First-principles data

| formula | space group | system | theory | remark | result |
|---|---|---|---|---|---|
| C4N5S3 | P-1, no. 2 | 6 GPa | LDA | - | calculated electronic band gap 0.00 eV |
| Ti4S2Se5Te | P3m1 | on the lattice of Hf4S2Se5Te | rev-vdW-DF2 | - | calculated electronic band gap 0.00 eV |
| InRh2Mn | P4/mmm, no. 123 | +2% biaxial strain parallel to (001), zero out-of-plane strain | HSE | - | density of states N(E) averaged over approximately EF ± 0.2 eV 0.204 states/eV per atom; spin polarization near the Fermi level -17.77 %; largest on-site spin moment 4.365 μB; E_strained − E_unstrained 13.57 meV atom⁻¹; average in-plane normal stress (+ tensile, − compressive) 6.674 GPa |
| Co3Fe4Mn | Pmm2, no. 25 | - | HSEsol | doubtful: it relaxed to a cell whose proportions differ from the given one's by over 8% | density of states N(E) averaged over approximately EF ± 0.2 eV 0.172 states/eV per atom; spin polarization near the Fermi level 19.11 %; largest on-site spin moment 3.722 μB |